Computed values

Calculations on N substituting for C in SnSi3CGe3 (space group Pmm2) (1 in 4) with GGA-PBEsol yield a density of states within about 0.4 eV of the Fermi level of 0.177 states/eV per atom.
Calculations on the neutral Co vacancy (site 1 of 5) in Co10ZrLa (space group Pmmm, #47) (supercell size: 24 atoms) with r²SCAN yield a density of states within about 0.4 eV of the Fermi level of 0.934 states/eV per atom, a spin polarisation near the Fermi level of -62.87 %, a net spin moment of the cell of 27.78 μB and a largest spin moment on one atom of 1.735 μB.
Calculations on Ta on the Ca site in AlZn7Ca2 (space group P-4m2, #115) (1-in-8 replacement) with GGA-PBEsol yield a density of states within about 0.4 eV of the Fermi level of 0.424 states/eV per atom.
Calculations on Ti2Ag3Al3 (space group Pmmm) with vdW-DF-C09 yield a density of states within about 0.4 eV of the Fermi level of 0.702 states/eV per atom.
With r²SCAN, we obtain for Rh substituting for Fe in FeB (space group Cmcm) (1 in 12) a density of states within about 0.4 eV of the Fermi level of 0.448 states/eV per atom, a spin polarisation near the Fermi level of -47.32 %, a net spin moment of the cell of 21.89 μB and a largest spin moment on one atom of 2.241 μB.
With GGA-PBEsol, we obtain for Sn2TaHf2Se10 (space group C2/m, #12) a density of states within about 0.4 eV of the Fermi level of 0.240 states/eV per atom.
With r²SCAN, we obtain for Zn2AuCu5Ba8 (space group Fmm2, #42) (remark: doubtful: it relaxed to a cell whose proportions differ from the given one's by over 8%) a density of states within about 0.4 eV of the Fermi level of 0.749 states/eV per atom and an energy of mixing from Ba4Au3Zn and Ba4Cu3Zn in the Pmm2 structure of 2.655 meV/atom.
Calculations on Y4As2SbBi (space group P2/m, #10) with r²SCAN yield a density of states within about 0.4 eV of the Fermi level of 0.133 states/eV per atom.
Calculations on Cd on the Al site (next to 6 Al and 8 Ru) in Al4PtRu3 (space group Pmmm, #47) (1-in-16 replacement) with GGA-PBEsol yield a density of states within about 0.4 eV of the Fermi level of 0.580 states/eV per atom.
With r²SCAN, we obtain for Zr on the Y site (10-fold site) in Pd2Y3 (space group R-3, #148) (1-in-18 replacement) a density of states within about 0.4 eV of the Fermi level of 0.960 states/eV per atom.
Calculations on Mn on the In site in InNi3 (space group Pm-3m, #221) (1-in-8 replacement) with optB86b-vdW yield a density of states within about 0.4 eV of the Fermi level of 1.128 states/eV per atom, a net spin moment of the cell of 8.195 μB and a largest spin moment on one atom of 2.833 μB.
With r²SCAN, we obtain for C substituting for N in Sc3InN2 (space group P63/mmc) (1 in 12) (remark: doubtful) a density of states within about 0.4 eV of the Fermi level of 0.327 states/eV per atom.
Calculations on Cu2AgZnLi10 (space group C2, #5) with vdW-DF-C09 yield a density of states within about 0.4 eV of the Fermi level of 0.357 states/eV per atom and an energy of mixing from Li5AgCu and Li5ZnCu in the Imm2 structure of -4.670 meV/atom.
With GGA-PBEsol, we obtain for Mo on the Nb site (3-fold site) in WNb2HfC3 (space group R3m, #160) (1-in-14 replacement) a density of states within about 0.4 eV of the Fermi level of 0.345 states/eV per atom.
With GAM, we obtain for O on the P site (next to 4 Cu and 3 Zr) in Cu2Zr2P3 (space group P-1, #2) (1-in-12 replacement) a density of states within about 0.4 eV of the Fermi level of 0.383 states/eV per atom.
Calculations on Ta4CoAl (space group P4/mcc) with LDA yield a density of states within about 0.4 eV of the Fermi level of 0.891 states/eV per atom.
Calculations on a neutral N interstitial defect in RuNiCaGe2 (space group I-4m2, #119) (supercell size: 25 atoms) with HSE yield a density of states within about 0.4 eV of the Fermi level of 0.269 states/eV per atom.
With optPBE-vdW, we obtain for MoWV2S8 (space group P-6m2, #187) a density of states within about 0.4 eV of the Fermi level of 0.273 states/eV per atom, a spin polarisation near the Fermi level of -26.77 % and a largest spin moment on one atom of 0.760 μB.
Calculations on Pt on the Au site in AuBaGe (space group P2_13, #198) (25% Pt doping) with BEEF-vdW yield a density of states within about 0.4 eV of the Fermi level of 0.478 states/eV per atom.
With LDA, we obtain for CaCd2 (space group P63/mmc) a density of states within about 0.4 eV of the Fermi level of 0.511 states/eV per atom.
With AM05, we obtain for Mn on the Hf site in delta-HfN (6.25% Mn doping) (remark: doubtful: the run may have ended in a false, metastable or unconverged electronic or spin state) a density of states within about 0.4 eV of the Fermi level of 0.424 states/eV per atom, a net spin moment of the cell of 0.001 μB and a largest spin moment on one atom of 0.000 μB.
Calculations on As on the Si site (site 1 of 2) in AgLaCaSi3 (space group Fmmm, #69) (1-in-12 replacement) with GGA-PBEsol yield a density of states within about 0.4 eV of the Fermi level of 0.372 states/eV per atom.
With MS1, we obtain for TaNb2Si6 (space group C222) a density of states within about 0.4 eV of the Fermi level of 0.305 states/eV per atom.
With GGA-PBEsol, we obtain for CaZn3Ga (space group I4mm) a density of states within about 0.4 eV of the Fermi level of 0.399 states/eV per atom.
With HSE, we obtain for the neutral Ni self-interstitial in NiSrSi (space group P4/nmm, #129) (supercell size: 24 atoms) a density of states within about 0.4 eV of the Fermi level of 0.474 states/eV per atom.
With GGA-PBEsol, we obtain for AlMoTa2N2 (space group P2_1/m, #11) a density of states within about 0.4 eV of the Fermi level of 0.373 states/eV per atom.
With LDA, we obtain for Au4Pd5Mg4 (space group P-1, #2) a density of states within about 0.4 eV of the Fermi level of 0.345 states/eV per atom.
Calculations on CaZn (space group P63/mmc) with HSE yield a density of states within about 0.4 eV of the Fermi level of 0.597 states/eV per atom.
With HSEsol, we obtain for Ca substituting for Sr (site 1 of 2) in LiSr3Ru2O9 (space group P-3) (1 in 9) a density of states within about 0.4 eV of the Fermi level of 0.414 states/eV per atom.
Calculations on a neutral Sc-on-La antisite defect in ScY3La3Se8 (space group R-3m, #166) (supercell size: 30 atoms) with WC yield a density of states within about 0.4 eV of the Fermi level of 0.545 states/eV per atom.
Calculations on Zn substituting for Al (11-fold site) in Fe5Al8 (space group I-43m) (1 in 16) with r²SCAN yield a density of states within about 0.4 eV of the Fermi level of 0.406 states/eV per atom, a spin polarisation near the Fermi level of -48.32 %, a net spin moment of the cell of 17.25 μB and a largest spin moment on one atom of 2.330 μB.
As measured, GaMnGe (P4/nmm) has an ordered moment of 1.66 μB (Cu2Sb type, for Mn, M(I) site). With BEEF-vdW, we obtain for GaMnGe (space group P4/nmm, #129) a density of states within about 0.4 eV of the Fermi level of 0.546 states/eV per atom, a spin polarisation near the Fermi level of 8.24 % and a largest spin moment on one atom of 2.428 μB.